Calculated properties

According to r2SCAN, tetragonal SrPt₂Cd₄ (P4₂/mnm, No. 136) has a real part of the relative permittivity at 633 nm of -9.6 and an imaginary dielectric function ε_2(633 nm) of 15.